Computed values

* reaction CH$_3$CHCH$_2$* + O* → CH$_2$CHCH$_2$* + OH* on the Cu(111) surface: r²SCAN+rVV10//rev-vdW-DF2 (remark: not checked against measurements) reaction energy for separately adsorbed reactants and products -0.33 eV
* diamond cubic Si, Os$_\text{i}$, charge +1, spin 1/2, about D2d symmetry, nucleus: Si with 4 Si at 2.36 to 2.40 Å and 1 Os at 2.71 Å, 2.71 Å from the atom with the most spin, mean of 4 alike: hybrid DFT (HSE06) (remark: sensitive to the k-mesh; the isotropic part lacks core polarization) ²⁹Si principal hyperfine coupling constant (smallest in magnitude) 3.38 MHz, ²⁹Si A-tensor principal component of second-largest magnitude 4.13 MHz, largest-magnitude principal component of A(²⁹Si) 4.94 MHz
* SiO$_2$(101) surface in the α-cristobalite phase with a silanol number of 4.9 OH/nm² (single silanols), etch step (*O)2(*S)SiF + HF(g) + H2O(g) → (*O)2SiF2 + *SH + H2O(g) (HF breaking the Si-S back bond, with H2O as the proton's relay; S in place of one of the site's O neighbours), 1.63 nm² cell: r²SCAN+rVV10 calculated HOMO–LUMO gap of the thin slab before the step, including surface states 5.68 eV, calculated band gap of the thin slab at the transition state, including surface states 6.00 eV, calculated post-step slab gap (thin slab, incl. surface states, free of gaseous products) 5.67 eV
* CuAuSn in I4/mmm, (110) top surface, current in that plane and perpendicular to [1-10], single crystal with fully diffuse surfaces: r²SCAN + a Boltzmann size-effect model (remark: not checked against measurements; its bulk resistivity comes from a calculation that missed its lab check) ρ$_{film}$ (5 nm, 295 K) 26.3 micro-ohm cm, ρ$_{film}$ (10 nm, 295 K) 21.4 micro-ohm cm, ρ$_{film}$ (20 nm, 295 K) 18.5 micro-ohm cm
* self-trapped holes (peroxide, charge state +2) in amorphous In-Zn-O (In:Zn = 5:1), on atoms within a few Å of an O site at the top of the valence band, originally bonded to Zn at 1.87 Å, Zn at 1.88 Å, In at 2.07 Å: hybrid DFT (HSE06) (remark: a learned potential made the glass; not checked against measurements, and a related check on crystals missed; a single hole may be bound too weakly; one site in one model) correlation energy U including structural relaxation -0.44 eV
* B_Si at the (112)[1$\bar{1}$0] STGB in C11b MoSi$_2$, 1.22 solute atoms per nm²: r²SCAN + Landauer transport (remark: this method missed its lab check on pure metals' clean boundaries; may not be converged; sensitive to the cell, as the crystal has few channels) ΔRA relative to the clean boundary 5 fΩ m², Sharvin-corrected specific resistance 19.8 fΩ m², mean electron reflectivity 72.0 %, area-normalized Landauer conductance 0.03631 ×10¹⁵ S/m²
* polar orthorhombic (Pca21) HfO$_2$ with Cr on 12.5% of the cation sites and compensating vacancies on 3.12% of the O sites, stress-free, one quasi-random Hf28Cr4O62 cell: r²SCAN+rVV10 mean BEC of Cr 3.37 e, mean BEC of Hf 5.17 e, mean BEC of O -2.55 e
* gaseous IrH(acac)(OH), acac: acetylacetonate: r²SCAN-D4//ωB97X-D3(BJ) ΔE(singlet → triplet) 10.6 kJ mol⁻¹
* adsorbate-free Co (0001) facet, C atom (in C7H10Pt; bonded to H and 2 C; one of 2 alike) of reacted Pt(MeCp)Me3 (split into C7H10Pt (on Co) and 2 × CH3 (on Co)), coverage 1.19 per nm²: PBEsol ΔSCF on r²SCAN+rVV10 geometries (remark: not checked against measurements; other products may be lower) core-level C 1s binding-energy shift (relative to C bonded to H, 2 C and Pt in gaseous Pt(MeCp)Me3, 1.42, 1.43 and 2.33 Å from its heavy neighbours, after adding the adsorbate-free surface's work function) -1.26 eV
* a-InGaO (In:Ga = 3:1), In atom (bonded to 5 O at 2.08 to 2.31 Å), defect-free, quenched sample 3: r²SCAN with semicore states (remark: such values missed their lab check, which had only other elements; a learned potential made the glass) ¹¹⁵In C_Q -327 MHz
* a CuInP2S6-type monolayer of CuInP2S6, at -2% biaxial strain, relaxed from a polar start, dipole pointing up: DFT (LDA) (remark: the same calculation in r2SCAN+rVV10 missed its lab check) height of the mobile cation above the layer's middle 1.381 Å
* gaseous PPhCl2, name: dichloro(phenyl)phosphine: ωB97X-D3(BJ) Hirshfeld charge of the phosphorus atom 0.20 e, Hirshfeld charge on the phenyl ligand 0.01 e, Hirshfeld charge on each Cl atom -0.10 e
* (110) surface of molybdenum with a 2×1 superstructure of oxygen in threefold hollows at half-monolayer coverage, surface Mo atom (bonded to O and 10 Mo, and to Zn of the adsorbate; 1.2 Å below the adsorbate-free surface's top heavy atom) beside intact adsorbed ZnEt2, coverage 0.89 per nm²: r²SCAN ΔSCF on r²SCAN+rVV10 geometries (remark: its lab check passed, but had no case like this; at best metastable, as a reacted form is lower) Mo 3d5/2 binding energy (referenced to the Fermi level, calibrated to one measured line) 227.94 eV, Mo 3d5/2 binding energy shift relative to the substrate peak 0.05 eV, ΔBE_initial(Mo 3d5/2) vs. substrate peak 0.13 eV, core-hole screening contribution to the Mo 3d5/2 BE shift relative to the substrate signal -0.08 eV
* InGaZnO$_4$ in a low-density amorphous state at 4.75 g/cm³, In atom (bonded to 5 O; 3.53 Å from the defect) at interstitial H (charge +1; as a hydroxyl; nearest metals In at 2.6 Å, In at 2.6 Å, Ga at 2.8 Å, Zn at 3.4 Å and In at 3.5 Å): DFT (r2SCAN) (remark: not checked against measurements; a learned potential made the glass; without the cell's charged background, about 0.2 eV higher per unit of positive charge; with the core hole its sign may differ) In 1s binding energy shift in the initial-state approximation, relative to the In mean in the pristine film -0.10 eV, In 1s binding energy shift without final-state effects, relative to the same atom in the absence of the defect 0.00 eV
* Ni$_2$Si in Pnma, H$_\text{i}$, most stable site, H next to 5 Ni and 1 Si: DFT (r2SCAN) energy quantum of the softest of the three localised hydrogen vibrations with the host held fixed 41 meV, second-lowest of the three local vibrational mode energies of H (host atoms fixed) 89 meV, highest of the three localised-mode energies of hydrogen (frozen host) 159 meV
* amorphous In-Ga-Zn-O (In:Ga:Zn = 1:3:6), O atom (neighbours Ga at 1.86 Å (which has 4 O), Ga at 1.98 Å (4 O), Zn at 2.06 Å (4 O), Zn at 2.08 Å (4 O); 3.01 Å from the defect) at an O vacancy (charge 0; the missing O was bonded to 2 Ga and 1 Zn; nearest metals Ga at 1.3 Å, Ga at 1.7 Å, Zn at 2.3 Å, Ga at 3.1 Å and Zn at 3.1 Å): LAK ΔSCF on r²SCAN geometries (remark: not checked against measurements; a learned potential made the glass) E$_B$(O 1s) − ⟨E$_B$(O 1s, defect-free film)⟩ 1.29 eV
* bare Ru(0001), F atom (bonded to C; one of 3 alike) of intact adsorbed CF3COOH, coverage 0.99 per nm²: RPBE ΔSCF on r²SCAN+rVV10 geometries (remark: its lab check passed, but had no case like this) F 1s binding energy (referenced to the Fermi level, calibrated to one measured line) 687.03 eV
* 4H-SiC, Nb$_\text{Si}$, on the 2a site with 4 C neighbours at a mean 1.88 Å: r²SCAN with HSE06 band edges (remark: less sure for a partly filled d or f shell; the host's gap may be too narrow) (+/0) charge transition level above the VBM 2.26 eV, (+/0) charge transition level below the CBM 0.88 eV, (0/-) charge transition level above the VBM 2.89 eV, (0/-) charge transition level below the CBM 0.25 eV
* IrI3* -> IrI2* + I* on IrSi(011) with Si termination, in the b < a < c setting: harmonic transition-state theory on RPBE//rev-vdW-DF2 decadic logarithm of the forward rate coefficient in s⁻¹ at 200 °C 9.5, decadic logarithm of the forward rate coefficient in s⁻¹ at 300 °C 10.0, decadic logarithm of the forward rate coefficient in s⁻¹ at 400 °C 10.3, base-10 logarithm of the per-site reverse rate constant in s⁻¹ at 300 °C and unit coverages 5.2
* adsorbed tungsten cluster of 3 atoms on clean α-MoO$_3$(010), unreacted with the surface: rev-vdW-DF2 (remark: the same calculation in r2SCAN+rVV10 missed its lab check; an atom lies within the surface; may include a change of the surface itself; rests on an intact structure that is metastable against reacting with the surface; the flat form isn't level) energy of the heaped or upright form less the flat-lying form -0.67 eV
* single gas-phase pair of neutral Zn and Sb atoms, lowest electronic state found, spin-unrestricted: scalar-relativistic r²SCAN S² expectation value at an internuclear distance of 0.7 Å 0.75, S² expectation value at an internuclear distance of 0.8 Å 0.75, S² expectation value at an internuclear distance of 0.9 Å 0.76, S² expectation value at an internuclear distance of 1 Å 0.76, S² expectation value at an internuclear distance of 1.1 Å 0.76, S² expectation value at an internuclear distance of 1.2 Å 0.76
* clean (0001) face of Al$_2$O$_3$ in the alpha phase, C atom (bonded to O and 2 C, and to O of the surface) of intact adsorbed hexafluoroacetylacetone (enol), coverage 0.73 per nm²: PBEsol ΔSCF on r²SCAN+rVV10 geometries (remark: its lab check passed, but had no case like this; at best metastable, as a reacted form is lower; a bond of the surface opens) C 1s binding energy (referenced to the vacuum level of the adsorbate-free surface, calibrated to one measured line) 294.22 eV
* O at the Σ5 (210)[001] symmetric tilt grain boundary in bcc W, one solute atom per 0.90 nm²: RPBE (remark: the same calculation in r2SCAN missed its lab check) E$_{seg}$ at the most stable segregation site, relative to an interstitial site in bulk W (negative if bound) -3.11 eV
* free-standing (0001) film of 2 cation layers cut from hexagonal (P-3m1) La2O3, indexed on a 3.9 × 3.9 × 6.1 Å cell, bare: HSE06 on r²SCAN+rVV10 geometries (remark: not checked against measurements; the k-mesh can miss a band edge) E$_{vac}$ − E$_{CBM}$(bulk) averaged over both faces 1.32 eV
* parallel-aligned van der Waals bilayer of MoSi$_2$N$_4$ with an AbBcBbA bottom layer and a BcCaCcB top layer, sites lettered from the bottom, anions in capitals: r²SCAN+rVV10 (remark: not checked against measurements) zone-center VBM energy with the top-side vacuum level set to zero -5.327 eV, fraction of the VBM probability density in layer 1 from the bottom 91 %, fraction of the VBM probability density in layer 2 from the bottom 9 %, CBM energy at the K point referenced to the top-surface vacuum level -3.559 eV, fraction of the CBM state localized on layer 1 from the bottom 0.00 %, fraction of the CBM state localized on layer 2 from the bottom 100 %
* InAl$_7$N$_8$ in Cm, S$_\text{N}$, an ordered alloy, on the 2a site with 4 Al neighbours at a mean 1.94 Å: r²SCAN with HSE06 band edges (remark: a further charge may be stable; this method missed its lab check) most positive thermodynamically stable charge state 1 e, lowest stable charge state q 0.00 e
* W$_5$Si$_3$ in I4/mcm, Si$_\text{i}$, Si-Si dumbbell on Si's site, oriented about ⟨001⟩: DFT (r2SCAN) point-defect relaxation volume from a 128-site supercell calculation 16.0 Å³, Bader charge on the interstitial Si atom 0.14 e
* clean AlN(10$\bar{1}$0) surface with an adsorbed Sn_2 cluster, lowest flat-lying form: r²SCAN+rVV10 shortest intracluster Sn–Sn distance 2.92 Å, shortest distance to a surface N atom 2.26 Å, sum of the Bader charges of the cluster atoms 0.08 e, Hirshfeld net spin population N↑ − N↓ of the cluster 0.0 μ_B, metal–support adhesion energy of the whole cluster, with the free cluster held in its adsorbed shape (positive if bound) 3.83 eV
* reaction CO* → C* + O* on Si-terminated CoSi2(111) precovered with 16.1 Si per nm², 1.12 nm² cell: rev-vdW-DF2 (remark: not checked against measurements; the surface itself rearranges) reaction energy for separately adsorbed reactants and products -0.07 eV
* SiF4 adsorbed on Ir(211): RPBE//rev-vdW-DF2 (remark: the same calculation in rev-vdW-DF2 missed its lab check) adsorption energy (negative values indicate binding) 0.14 eV, formation energy (gas-phase references: HF, SiH$_4$, H$_2$) -4.50 eV
* HBr adsorbed on θ-TaN(0001), with a full layer of NH in the places of the next N, coverage 1.12 per nm², intact: r²SCAN+rVV10 (remark: an idealized termination; at best metastable, as a reacted form is lower in r2SCAN+rVV10) shortest H-bond distance r(H···N), adsorbate Br-H donor 2.31 Å, largest-magnitude change in Br-H bond length on adsorption (signed) 0.047 Å
* dissociation step Al(C$_2$H$_5$)$_3$(a) → Al(C$_2$H$_5$)$_2$(a) + C$_2$H$_5$(a) on the Al-terminated RuAl(100) slab with extra Al preadsorbed at an areal density of 14.9 nm⁻², 1.07 nm² cell: optB88-vdW//rev-vdW-DF2 (remark: the same calculation in rev-vdW-DF2 missed its lab check on clean surfaces' barriers; the layer is metastable; no saddle, as the path falls straight to the products; the top lies below the separated reactants or products) barrier along the proposed path, relative to the gas-phase reactant -1.33 eV